First-principles data

Task: estimate the DFT (PBEsol) result for TiCr2Ag9 (P4/mmm) (on the lattice of TiCr2Pt9).
Answer: theoretical energy gap 0.0 eV

Task: estimate the DFT (PBEsol) result for Cd6BeS3Te4 (R3m) (at 2 GPa) (remark: doubtful: the gap is so narrow that the bands may be crossed or inverted).
Answer: theoretical energy gap 0.1 eV